Calculated properties

[DFT (r2SCAN)] F interstitial defect in amorphous InGaZnO4, cooling rate = 3 K/ps, charge: -1, species: fluoride, F neighbors: In 2.12 Å, In 2.22 Å (remark: a learned potential made the glass): harmonic wavenumber of the highest localised defect vibration (host immobilised) = 402 cm-1, Bader effective charge of that F = -0.80 e